Calculated properties

- HfZrTaSe6 [R3]: PET-OMAD-S (machine-learned potential) (remark: doubtful: it includes the strain energy of another functional's geometry) ΔH_mix relative to Zr2TaSe6 (R-3) and Hf2TaSe6 (R-3) 0.236 meV per atom